Calculated properties

[PET-OMat-S (machine-learned potential)] MoNbSi6W (space group No. 42), neutral v_Si (next to 3 Mo, 1 Nb, 5 Si and 1 W), pure-element reservoirs, 27-atom supercell: E_f = 2.64 eV